Computed values

## gaseous SnF(NH2)2, name: diamidofluorotin
ωB97M-V without VV10//ωB97X-D3(BJ) results
remark: not checked against measurements
orientationally averaged static electronic polarizability: 9.67 Å³

## gaseous PO2(OH), name: hydroxodioxophosphorus
ωB97M-V without VV10//ωB97X-D3(BJ) results
remark: not checked against measurements
orientationally averaged static electronic polarizability: 4.62 Å³

## gaseous SnF3(NH2), name: amidotrifluorotin
ωB97M-V without VV10//ωB97X-D3(BJ) results
remark: not checked against measurements
orientationally averaged static electronic polarizability: 6.39 Å³

## gaseous TeEtF, name: ethylfluorotellurium
ωB97M-V without VV10//ωB97X-D3(BJ) results
remark: not checked against measurements
orientationally averaged static electronic polarizability: 9.86 Å³

## gaseous NbO2, name: niobium dioxide
ωB97M-V without VV10//ωB97X-D3(BJ) results
remark: not checked against measurements
orientationally averaged static electronic polarizability: 13.2 Å³

## gaseous MgH(vinyl), name: hydrido(vinyl)magnesium
ωB97M-V without VV10//ωB97X-D3(BJ) results
remark: not checked against measurements
orientationally averaged static electronic polarizability: 8.34 Å³

## gaseous NiO, name: nickel monoxide
ωB97M-V without VV10//ωB97X-D3(BJ) results
remark: not checked against measurements
orientationally averaged static electronic polarizability: 5.48 Å³

## gaseous VO(NH2), name: amidooxovanadium
ωB97M-V without VV10//ωB97X-D3(BJ) results
remark: not checked against measurements
orientationally averaged static electronic polarizability: 7.51 Å³

## gaseous HfCp2(NH2)2, name: diamidobis(cyclopentadienyl)hafnium
ωB97M-V without VV10//ωB97X-D3(BJ) results
remark: not checked against measurements
orientationally averaged static electronic polarizability: 23.3 Å³

## gaseous Co(CO)2, name: dicarbonylcobalt
ωB97M-V without VV10//ωB97X-D3(BJ) results
remark: not checked against measurements
orientationally averaged static electronic polarizability: 11.1 Å³

## gaseous InH3(NH3), name: amminetrihydridoindium
ωB97M-V without VV10//ωB97X-D3(BJ) results
remark: not checked against measurements
orientationally averaged static electronic polarizability: 8.30 Å³

## gaseous POBr3, name: tribromooxophosphorus
ωB97M-V without VV10//ωB97X-D3(BJ) results
remark: not checked against measurements
orientationally averaged static electronic polarizability: 13.5 Å³